r²SCAN+rVV10 predicts that wurtzite AlN with B on 4.17% of the cation sites and Lu on 4.17% of the cation sites (stress-free, one quasi-random Al44B2Lu2N48 cell) has a density (ρ) of 3.717 g/cm^3, an effective polar phonon wavenumber perpendicular to c of 653 cm-1 and an effective frequency of polar phonons polarised along c of 610 cm-1.
HSE06 on r²SCAN geometries gives a Ga atom (neighbours O at 1.81, 1.83, 1.86 and 1.90 Å; nearest metal Zn at 2.93 Å; 3.64 Å from the defect) at interstitial H (charge +1; as a hydroxyl; nearest metals In at 2.6 Å, In at 2.7 Å, Ga at 3.0 Å, Ga at 3.0 Å and Zn at 3.4 Å) in amorphous form of InGaZnO4 (remark: such values missed their lab check; a learned potential made the glass; the sign means little, as η is near 1) a ⁷¹Ga quadrupole coupling C_Q (eQV_zz/h) of 14.6 MHz and an electric-field-gradient (EFG) asymmetry η of 0.92.
r2SCAN meta-GGA gives C on Si's site near the interface of SiO2 on Si(001) (at a depth of 3.8 Å in the Si from interface 1) (remark: one site in one model; shallow levels aren't counted) a most stable charge state over the full Si bandgap of 0.00 e.
r²SCAN+rVV10//rev-vdW-DF2 gives the reaction of Mo(PF3)6(g) with 2 SiCl4(g) and 4 H2(g) to give MoSi2(s), 6 PF3(g) and 8 HCl(g) (remark: this method missed its lab check, putting depositions too far uphill) an electronic energy change of the reaction, ΔE of 9.17 eV, a ΔG_rxn (200 °C, each gas at 1 bar) of 3.24 eV, a ΔG_rxn (300 °C, each gas at 1 bar) of 2.09 eV and a ΔG_rxn (400 °C, each gas at 1 bar) of 0.96 eV.
r²SCAN with semicore states gives an O atom (bonded to 2 In and 2 Zn at 2.03 to 2.21 Å) in In-Zn-O in the amorphous phase (In:Zn at. ratio 1:1) (melt-quench model no. 1, without defects) (remark: such values missed their lab check; a learned potential made the glass) a ¹⁷O NMR quadrupolar coupling parameter C_Q of 2.25 MHz.
HSE06 hybrid DFT predicts that Ti on Ga's site in beta-Ga2O3 (space group C2/m) (octahedral Ga site, charge +1) has a minimum principal value of the onsite force-constant tensor Φii of the titanium atom of 19.4 eV/Å², a middle eigenvalue of the on-site force-constant matrix of Ti of 22.3 eV/Å² and an on-site force constant of Ti along the stiffest direction of 26.1 eV/Å².
r²SCAN with HSE06 band edges gives a Ni-on-Ga substitution (Ni_Ga) in ZB GaAs (remark: spin-orbit coupling matters here, and is left out; less sure for a partly filled d or f shell; this method missed its lab check) a (−1/0) charge transition level above the VBM of 0.45 eV and a (−1/0) charge transition level below the CBM of 0.91 eV. In the lab, GaAs (F-43m) shows a defect level above the valence band of 0.35 eV (for Ni, acceptor, Ga site) and a defect level above the valence band of 0.21 eV (for Ni, acceptor).
rev-vdW-DF2 on r²SCAN+rVV10 geometries gives one NH3 molecule in a-C:H network whose H atomic fraction is 36% (represented by C96H54) (guest in the most stable position of one cell, its centre 2.57 Å from the nearest atom of the empty glass, nearest guest–host pair H–H at 2.25 Å) (remark: not checked against measurements; the glass is a bond-switching model; for the intact gas, which may also react with the glass) an incorporation energy relative to the isolated gas species (negative if bound) of -0.45 eV.
ωB97M-V/SMD//B3LYP-D4 predicts that the aqueous cleavage of the Si-O bond of SiH(OH)2-OSiH3 (a cluster model of hydrogen silsesquioxane) by water (helped by H3PO4) (1 M etchant, 3 more waters treated explicitly, associative channel) (remark: this method missed its lab check) has a gas-phase electronic energy component of the Gibbs free energy of activation at 25 °C of -14.7 kJ mol⁻¹, an implicit-solvent correction to the activation free energy at 25 °C of 26.9 kJ mol⁻¹, a zero-point correction to the Gibbs free energy barrier at 25 °C of 10.4 kJ mol⁻¹, a thermal enthalpy term in the activation free energy at 25 °C of -5.1 kJ mol⁻¹ and a −TΔS‡ at 25 °C of 65.7 kJ mol⁻¹.
PBEsol ΔSCF on r²SCAN geometries predicts that a Hf-on-Si substitution next to a P-on-Si substitution (Hf_Si–P_Si) in α-quartz SiO2 (charge +1, atom: Hf with 4 O at 1.90 to 2.00 Å, part of the defect) (remark: such values missed their lab check, which had only other elements; the frozen core may make Hf's shifts 10 to 20% too large) has a ΔEB(Hf 4f) relative to Hf_Si (q = 0) of 1.22 eV.
PBEsol on rescaled r²SCAN geometries gives the Al_Ru + C_i defect complex in Ru (space group P63/mmc) (supercell of 96 sites, pair distance 2.07 Å, 2 shared host neighbours, C with 5 neighbouring Ru) (remark: not checked against measurements; the interaction reaches far, so further shells and periodic images may matter) a binding energy Eb (positive values indicate an attractive interaction) of 0.083 eV.
HSE06 (partly with r²SCAN force constants) + T-matrix and Boltzmann transport gives a vacancy on the P sublattice of cubic BP (N_defect = 1e20 cm^-3, charge state +1, free-carrier scattering omitted) (remark: the same calculation in r2SCAN missed its lab check on dopants that give free carriers; from a small supercell, whose images affect the defect strongly; a lower structure may have been missed; this charge state may not be the stable one) a drop in κ_lat at T = 300 K of 72 % and an increase in inverse thermal conductivity at 300 K of 4.7 m K/kW.